{"formula": "VNi4Pt3", "sg": "I4/mmm, No. 139", "xc": "r²SCAN", "bulk modulus [GPa]": 225}
{"formula": "C14H10ClN3S", "sg": "P-1, No. 2", "xc": "r2SCAN+rVV10", "bulk modulus [GPa]": 9}
{"formula": "NiPd5Al6", "sg": "Immm, No. 71", "xc": "r²SCAN", "bulk modulus [GPa]": 171}
{"formula": "CrCoNiRh", "sg": "Pmmm, No. 47", "xc": "r²SCAN", "bulk modulus [GPa]": 183}
{"formula": "calcite CaCO3", "sg": "R-3c, No. 167", "xc": "r²SCAN", "bulk modulus [GPa]": 83, "measured": "bulk modulus = 76.8 GPa (calcite, isotropic polycrystal average)"}
{"formula": "Ca3Cu4Ge4", "sg": "Immm", "xc": "r²SCAN", "bulk modulus [GPa]": 75}
{"formula": "Sr4OCl6", "sg": "P63mc", "xc": "r2SCAN+rVV10", "bulk modulus [GPa]": 42}
{"formula": "MnV(P2O7)2", "sg": "P1, No. 1", "xc": "r2SCAN+U", "bulk modulus [GPa]": 59}
{"formula": "CaCuP2O7", "sg": "P-1", "xc": "r²SCAN", "bulk modulus [GPa]": 65}
{"formula": "Ag5BiS5", "sg": "C2/m, No. 12", "xc": "r²SCAN", "bulk modulus [GPa]": 50}
{"formula": "V2GaC", "sg": "R3m", "xc": "r²SCAN", "bulk modulus [GPa]": 189}
{"formula": "DyMoB4", "sg": "Pbam, No. 55", "xc": "r²SCAN", "bulk modulus [GPa]": 224}
{"formula": "LaMgNiGe2", "sg": "P4/nmm", "xc": "r²SCAN", "bulk modulus [GPa]": 86}
{"formula": "PbO", "sg": "I4/m, No. 87", "xc": "r2SCAN+rVV10", "bulk modulus [GPa]": 21, "measured": "PbO (phase not stated): bulk modulus = 23.1 GPa"}
{"formula": "Sc2Cu3Au", "sg": "P4mm, No. 99", "xc": "r²SCAN", "bulk modulus [GPa]": 117}
{"formula": "ZrTaAl4", "sg": "F-43m, No. 216", "xc": "r²SCAN", "bulk modulus [GPa]": 140}
{"formula": "CaNi2Cu", "sg": "R-3m, No. 166", "xc": "r²SCAN", "bulk modulus [GPa]": 110}
{"formula": "Y5Sc4Al4", "sg": "C2/m, No. 12", "xc": "r²SCAN", "bulk modulus [GPa]": 60}
{"formula": "CaRuGe3", "sg": "P63/mmc", "xc": "r²SCAN", "bulk modulus [GPa]": 106}
{"formula": "Ba6Pd2Ag", "sg": "P-31m", "xc": "r²SCAN", "bulk modulus [GPa]": 17}
{"formula": "Y3MgIn2", "sg": "Cmmm, No. 65", "xc": "r²SCAN", "bulk modulus [GPa]": 57}
{"formula": "La8As3Te4Se", "sg": "R-3m, No. 166", "xc": "r2SCAN+rVV10", "bulk modulus [GPa]": 66}
{"formula": "Rh4Zn2InSn", "sg": "P4/mmm, No. 123", "xc": "r²SCAN", "bulk modulus [GPa]": 187}
{"formula": "Ca2AuN", "sg": "R-3m, No. 166", "xc": "r²SCAN", "bulk modulus [GPa]": 61}